formula	space group	functional	bulk elastic modulus [GPa]	measured
MoVCaSrO$_6$	#15	r2SCAN	180	-
RhLaSi	#198	r2SCAN	106	-
Zn$_2$SiO$_4$ phase II	-	r2SCAN	150	-
Ca2PbGeTe4	Cm	r2SCAN+rVV10	38	-
NbLiO$_3$	#33	r2SCAN	69	NbLiO3 (trigonal, R3c): bulk modulus = 114.9 GPa (single crystal, 293 K, Hill average of single-crystal constants, adiabatic, resonance)
ZnCd$_2$O$_3$	#44	r2SCAN	119	-
ScCaB$_3$O$_7$	#35	r2SCAN	204	-
ZnPt3O7	R-3	r2SCAN	108	-
AlZn$_3$Ni$_8$Nb$_4$	#221	r2SCAN	197	-
AuPd$_2$Sc	#123	r2SCAN+rVV10	168	-
GeSb$_2$Te	#160	r2SCAN+rVV10	28	-
Pd4CuH2	C2/m	r2SCAN	163	-
V3NiB5	Cmcm	r2SCAN	290	-
InSbS$_3$	#62	r2SCAN+rVV10	36	-
Sc$_4$O$_5$F$_2$	#108	r2SCAN	152	-
Zn4(NH2)4ClF3	Cm	r2SCAN	10	-